Crystal & Symmetry & Case & Theory & Remark & Result \\
\hline
α-quartz SiO2 & P3221 & Te on O's site, charge +1, spin 1/2, about C1 symmetry, nucleus: Te with 2 Si at 2.45 to 2.47 Å, part of the defect and with the most spin & HSE06 & - & net spin on the atom (in its Voronoi cell) 0.771 electrons; net s spin on the atom (in its PAW sphere) 0.011 electrons; net p spin on the atom (in its PAW sphere) 0.628 electrons; net d spin on the atom (in its PAW sphere) 0.002 electrons \\
monoclinic ZrO2 & P21/c & Nb on Zr's site next to Y on Zr's site, charge -1, spin 1/2, about C1 symmetry, nucleus: O with 3 Zr at 2.12 to 2.29 Å and 1 Nb at 2.20 Å, 2.2 Å from the atom with the most spin & DD-PBE0 on HSE06 geometries & - & isotropic ¹⁷O hyperfine coupling a 0.48 MHz; axial ¹⁷O hyperfine coupling b (A∥ = a + 2b) -3.29 MHz; net spin on the atom (in its Voronoi cell) 0.029 electrons \\
tantalum nitride TaN & P-6m2, no. 187 & Os dissolved, Δμ$_{i}$ ≤ 0 and vacancy E$_{f}$ ≥ 0 as the only bounds on the rich limits, no limits from other compounds & optB86b-vdW on r2SCAN geometries & not checked against measurements & equilibrium activation energy of diffusion as an interstitial, from its most stable site (Ta-rich) 9.72 eV; equilibrium activation energy of diffusion as an interstitial, from its most stable site (N-rich) 12.39 eV \\
polar orthorhombic HfO$_{2}$ & Pca2$_{1}$, no. 29 & silicon at the hafnium position paired with an oxygen vacancy, charge +2, at a 3-fold site of O, C1 symmetry, local vibrational mode: the 2nd highest of 2, mainly a stretch of O-Si & HSE06 at r2SCAN's lattice & its lab check passed, but had no case like this; the structure may be metastable in r2SCAN; may lie within the host's longitudinal optical band & harmonic wavenumber 856 cm-1 \\
the reaction HCOOH* → HCOO* + H* on Ru(10-15) precovered with 5.9 C2H5 per nm² & - & 1.35 nm² cell & harmonic transition-state theory on RPBE//rev-vdW-DF2 & the layer rearranges into a higher form than its reference, and a lower one may exist; the layer has a lower arrangement that the search missed; the search may have missed a lower arrangement of the layer; the reactant is unbound in this method, so this means little & log10 of the forward rate constant in s⁻¹ (200 °C) 11.3; log10 of the forward rate constant in s⁻¹ (300 °C) 11.6; log10 of the forward rate constant in s⁻¹ (400 °C) 11.9 \\
As_Ti in Ti$_{5}$Si$_{3}$(0001) (Si/Ti-terminated, site depth 0.2 Å) & - & - & rev-vdW-DF2 & this method missed its lab check on pure metals; a whole plane shifted sideways, so it may depend on the slab's size & substitution energy (As taken from gaseous AsH3 minus 3/2 H2, Ti returned to solid Ti) -0.83 eV; segregation energy (from the like site 5.1 Å deep, negative if this site is favored) -1.73 eV \\
In$_{2}$O$_{3}$ in the amorphous phase & - & O atom (bonded to 4 In at 2.16 to 2.23 Å) (the lower in coupling of 2 such), defect-free quenched configuration #7 & r2SCAN & such values missed their lab check; a learned potential made the glass & quadrupole coupling C_Q of ¹⁷O 1.69 MHz; field-gradient asymmetry η 0.19 \\
H$_{3}$PO$_{4}$-promoted aqueous-phase hydrolysis of the Si-O linkage in the SiH$_{2}$(GeH$_{3}$)-OH cluster representing SiGe & - & 3 added explicit waters, c(etchant) = 1 mol/L, along the associative path & r2SCAN-D4/SMD//B3LYP-D4 & this method missed its lab check & Gibbs energy barrier at 25 °C (largest rise from the reactants or any minimum reached first) 59.8 kJ/mol; log10 of the Eyring rate per bond in s⁻¹ (25 °C, 1 mol/L of etchant) 2.3 \\
gaseous CrOCl2 & - & name: dichlorooxochromium & binary-encounter-Bethe (BEB) theory on Hartree-Fock orbitals with an ωB97M-V threshold & not checked against measurements; its ionization threshold is unsure & electron-impact ionization rate coefficient (Maxwellian electrons, kT = 2 eV) 1.3e-16 m³/s \\
gaseous SnCl3(OtBu) & - & name: (tert-butoxo)trichlorotin & binary-encounter-Bethe (BEB) theory on G0W0 levels//ωB97X-D3(BJ) & not checked against measurements & electron energy at the peak of the ionization cross section 72 eV \\
OH-terminated 4H-SiC(0001) (one OH per surface Si atom) & - & surface O atom (bonded to H and Si, and to Zr of the adsorbate; donating an H bond to O; 0.1 Å above the adsorbate-free surface's top heavy atom) beside intact adsorbed Zr(NMe2)4, adsorption density 1.02 nm⁻² & r2SCAN+rVV10 & an idealized termination; at best metastable, as a reacted form is lower & bond length O-H 0.99 Å; bond length O-Si 1.69 Å; bond length O-Zr (to the adsorbate) 2.57 Å; hydrogen-bond length from H to its acceptor (donated to O) 1.84 Å \\
molybdenum silicide MoSi$_{2}$ & I4/mmm, no. 139 & unsupported (110) film with a thickness of 1.13 nm, made, slab of 5 atomic layers, ordered Cl adlayer (5.6 atoms/nm²) on the top surface & r2SCAN & - & density of states at the Fermi level (per atom of the conductor) 0.391 states/(eV atom) \\